Computed values

Formula  Space group  Case  Functional  Remark  Result
AlCu2Ti3(0 1 0) slab  Pmmn  d_slab = 4.2 Å  r2SCAN meta-GGA  -  DOS near EF (about ±0.2 eV) 0.977 states/eV per atom
HfTiCN(11-20) slab  R3m  d_slab = 6.3 Å  DFT (PBEsol)  doubtful  DOS near EF (about ±0.2 eV) 0.412 states/eV per atom
WGeSi  C2/m  (001) surface, 6.1 Å film  DFT (PBE)  -  DOS near EF (about ±0.2 eV) 0.655 states/eV per atom
B2 AlNi(1 1 0) slab  -  d_slab = 10.2 Å  DFT (PBEsol)  -  DOS near EF (about ±0.2 eV) 0.510 states/eV per atom
CoCu2  I4/mmm  (001) surface, 11.0 Å film  DFT (PBE)  -  DOS near EF (about ±0.2 eV) 0.885 states/eV per atom; spin polarisation near the Fermi level -61.22 %; largest atomic spin magnetic moment 1.635 μB
Au3In  Pmmn  -  r2SCAN meta-GGA  -  DOS near EF (about ±0.2 eV) 0.293 states/eV per atom
Li2AgCd  F-43m  (100) surface, 9.2 Å film  PBE+D3  doubtful  DOS near EF (about ±0.2 eV) 0.535 states/eV per atom
Al2AgCo  -  (110)-oriented film, approximately 8 Å thick, indexed in the unit cell of the ordered structure  DFT (PBE)  -  DOS near EF (about ±0.2 eV) 0.484 states/eV per atom; largest atomic spin magnetic moment 0.000 μB
CuCo3(1 0 0) slab  I4/mmm  d_slab = 5.2 Å  revPBE  -  DOS near EF (about ±0.2 eV) 1.330 states/eV per atom; spin polarisation near the Fermi level -75.76 %; largest atomic spin magnetic moment 1.803 μB
InAgYNa  -  (110)-oriented film, thickness ~8 Å, Cd replacing the outermost In atoms  r2SCAN meta-GGA  -  DOS near EF (about ±0.2 eV) 0.719 states/eV per atom
TiNbCN  R3m  -  DFT (PBEsol)  -  DOS near EF (about ±0.2 eV) 0.334 states/eV per atom; average electron speed at the Fermi level 6.523 10⁵ m/s
TiSi(1 0 0) slab  Cmmm  d_slab = 7.3 Å  DFT-LDA  doubtful: the k-mesh, or the interpolation on it, may be too coarse  DOS near EF (about ±0.2 eV) 0.750 states/eV per atom
MnP-type NiSi(0 0 1) slab  -  d_slab = 8.3 Å  DFT (PBEsol)  -  DOS near EF (about ±0.2 eV) 0.437 states/eV per atom
GeGa2Te4  R3m  -  rev-vdW-DF2  doubtful: the k-mesh, or the interpolation on it, may be too coarse  DOS near EF (about ±0.2 eV) 0.257 states/eV per atom
Cu3Au-type Ni3Pt(1 1 1) slab  -  d_slab = 6.2 Å  DFT (PBEsol)  -  DOS near EF (about ±0.2 eV) 1.836 states/eV per atom; spin polarisation near the Fermi level -72.18 %; largest atomic spin magnetic moment 0.765 μB
PrSbTe  P4/nmm  -  DFT (PBEsol)  -  DOS near EF (about ±0.2 eV) 2.648 states/eV per atom; spin polarisation near the Fermi level 92.13 %; largest atomic spin magnetic moment 1.880 μB
V2ZrCN2(11-20) slab  P3m1  d_slab = 9.1 Å  PW91  -  DOS near EF (about ±0.2 eV) 0.527 states/eV per atom
GaCuSSe  P3m1  -  DFT (PBEsol)  -  DOS near EF (about ±0.2 eV) 0.250 states/eV per atom; average electron speed at the Fermi level 2.445 10⁵ m/s
NiPtSi2(0 1 0) slab  Pmn21  d_slab = 5.4 Å  DFT (PBE)  -  DOS near EF (about ±0.2 eV) 0.643 states/eV per atom
NbSTe  R3m  sheet, 3 layers  PBE+D3(BJ)  -  DOS near EF (about ±0.2 eV) 0.852 states/eV per atom
Li2PdAl  F-43m  (110) surface, 6.5 Å film  DFT (PBE)  doubtful  DOS near EF (about ±0.2 eV) 0.516 states/eV per atom
TlCu2Te2(1 0 0) slab  I4/mmm  d_slab = 7.8 Å  r2SCAN meta-GGA  -  DOS near EF (about ±0.2 eV) 0.528 states/eV per atom
hexagonal close-packed Os(11-20) slab  -  d_slab = 12.4 Å  DFT (PBE)  doubtful  DOS near EF (about ±0.2 eV) 1.046 states/eV per atom
PdPt5Si3(1 0 0) slab  C2  d_slab = 12.3 Å  r2SCAN meta-GGA  -  DOS near EF (about ±0.2 eV) 0.333 states/eV per atom
Fe2P-type Pt2Ge(10-10) slab  -  d_slab = 11.9 Å  DFT (PBE)  -  DOS near EF (about ±0.2 eV) 0.320 states/eV per atom
MoNbSe4  Cm  2D sheet, 2-layer-thick film  r2SCAN+D3(BJ)-ATM  -  DOS near EF (about ±0.2 eV) 0.543 states/eV per atom
VTiO4  Cmmm  (100) surface, 13.0 Å film  DFT (PBE)  -  DOS near EF (about ±0.2 eV) 0.267 states/eV per atom; spin polarisation near the Fermi level 99.01 %; largest atomic spin magnetic moment 0.975 μB
Sn2Au(1 1 1) slab  Fm-3m  d_slab = 15.4 Å  DFT (PBEsol)  doubtful  DOS near EF (about ±0.2 eV) 0.547 states/eV per atom
W  -  (110)-oriented film, thickness ~9 Å, Ta replacing the outermost W atoms  r2SCAN meta-GGA  -  DOS near EF (about ±0.2 eV) 0.568 states/eV per atom
Cu3Ti-type SnCu3(1 0 0) slab  -  d_slab = 8.5 Å  LDA (VWN)  -  DOS near EF (about ±0.2 eV) 0.319 states/eV per atom
Mo2WTaSi8(0 1 0) slab  Cmm2  d_slab = 11.8 Å  r2SCAN+rVV10  -  DOS near EF (about ±0.2 eV) 0.336 states/eV per atom
CdFeBr4  C2/m  sheet, 1 layer  r2SCAN+rVV10  -  DOS near EF (about ±0.2 eV) 0.678 states/eV per atom; spin polarisation near the Fermi level -100 %; largest atomic spin magnetic moment 3.611 μB